DFT results

PtGeO (Pca21) was studied in PBEsol, where its direction-averaged hole mass m$_{h}$ (harmonic mean) equals 1.119 m_e. Within PBEsol0, orthorhombic AuLaO$_{3}$ (Ama2) is found to have a strong-absorption onset (α = 10 μm⁻¹) of 4.623 eV, a R at 589 nm of 14.09 %, a RI at 589 nm of 2.202, a k (589 nm) of 0.000, a RI at 193 nm of 2.388 and a k (193 nm) of 0.745. Within PET-OMat-S+D3(BJ) (machine-learned potential), tetragonal Cd$_{2}$HgMgSe$_{4}$ (I-4) (1/1 superlattice) is found to have a formation enthalpy of -0.6 eV/atom. tetragonal Al$_{6}$NbTa (P4/mmm) (1/1 superlattice) was studied in rSCAN, where its average DOS within approximately ±0.4 eV of the Fermi level equals 0.155 states/eV per atom. Within MACE-MPA-0 (machine-learned potential), tetragonal PbPtPdYb (P4/mmm) (1/1 superlattice) is found to have a bulk modulus of 70 GPa. tetragonal GaAlTe$_{2}$ (P4/nmm) (4/4 superlattice) was studied in MN15-L, where its computed energy band gap equals 0.0 eV. Within LDA, a sheet of GeP (two layers, turned 180°, P over Ge) (remark: doubtful) is found to have an IP of 5.1 eV. tetragonal Ni$_{6}$SnMn (P4/mmm) (2/2 superlattice) was studied in PBEsol, where its average DOS within approximately ±0.4 eV of the Fermi level equals 0.992 states/eV per atom, its spin polarisation in the vicinity of the Fermi level equals 7.78 %, its largest on-site spin moment equals 3.121 Bohr magnetons, its MAE per atom (> 0 for easy axis) equals 0.000 meV atom⁻¹, its MAE density (easy axis if positive) equals 0.005 MJ/m³ and its orbital moment m$_{orb}$ of the most strongly magnetic element equals 0.015 Bohr magnetons. Within LAK, hexagonal Ir$_{3}$Nb (P6$_{3}$/mmc) is found to have an average DOS within approximately ±0.4 eV of the Fermi level of 0.357 states/eV per atom. Within HSE06, Sr2Li2BiSbTe6 (Pm) (1 + 1 superlattice) is found to have a theoretical density of 5.491 g/cm³, an average nearest-neighbor distance ⟨d$_{NN}$⟩ of 2.954 Å, a lattice parameter a of 9.246 Å, a unit-cell edge length b of 4.453 Å, a c of 9.719 Å and a conventional unit-cell parameter β of 103.7 deg. Within BEEF-vdW, Li2Nb2FeRuPb2 (P-4m2) (1 + 1 superlattice) (remark: doubtful: it includes the strain energy of another functional's geometry) is found to have a formation enthalpy of 0.1 eV/atom. Within MACE-MPA-0 (machine-learned potential), rhombohedral AlZnCu$_{2}$Sc$_{4}$ (R-3m) is found to have an atomic volume of 18 Å³ per atom. Within PET-MAD-S 1.6 (machine-learned potential), orthorhombic Pd$_{2}$NbTa (Pccm) (2/2 superlattice) is found to have a formation enthalpy of -0.4 eV/atom. tetragonal Sn$_{2}$Co$_{4}$CuMn (P4/mmm) (2/2 superlattice) was studied in BLYP, where its total magnetic moment per atom equals 0.7 Bohr magnetons per atom. Within r²SCAN, monoclinic NiPdFe$_{3}$Co (Pm) is found to have a computed energy band gap of 0.0 eV. Ti2Co4IrPt (P4/mmm) (1 + 1 superlattice) was studied in PBEsol, where its theoretical density equals 12.29 g/cm³, its average nearest-neighbor distance ⟨d$_{NN}$⟩ equals 2.570 Å, its lattice parameter a equals 3.667 Å, its c equals 7.223 Å, its average distance between Pt and its 12 nearest neighbours equals 2.585 Å and its average distance between Ir and its 12 nearest neighbours equals 2.575 Å. Within r2SCAN-L, tetragonal In$_{4}$AuRh (P4/mmm) is found to have a formation enthalpy of -0.3 eV/atom. Within PET-OMat-S (machine-learned potential), orthorhombic Ir$_{2}$Ti$_{2}$ZrHf (Pmma) (2/2 superlattice) is found to have a Hill shear modulus of 74.18 GPa, an E$_{VRH}$ of 194.5 GPa, a ν$_{H}$ of 0.311, an aggregate compressional wave velocity V$_{P}$ of 4.777 km/s, a transverse sound velocity v$_{t}$ of the polycrystalline aggregate of 2.502 km/s and a θ$_{D}$^el of 320.8 K. tetragonal WNi$_{4}$CoFe$_{2}$ (P4/mmm) (1/1 superlattice) was studied in WC (remark: doubtful: it includes the strain energy of another functional's geometry), where its formation enthalpy equals 0.0 eV/atom. Al2SSe2 (I41md) was studied in HSE06, where its computed energy band gap equals 3.6 eV. orthorhombic Pt$_{4}$WMo (Pmmn) (2/2 superlattice) was studied in PBEsol, where its computed energy band gap equals 0.0 eV. MnCoGe (Pnma) was studied in PBEsol+DMFT, where its maximum PM-phase persistent d-shell moment equals 3.255 Bohr magnetons and its largest instantaneous d-shell magnetic moment equals 3.466 Bohr magnetons. Within LDA, Ga2B2P3Sb (P3m1) is found to have a computed energy band gap of 0.0 eV. monoclinic La$_{2}$C$_{2}$N$_{4}$BrCl (Pm) (1/1 superlattice) was studied in SevenNet-0 (machine-learned potential), where its bulk modulus equals 71 GPa.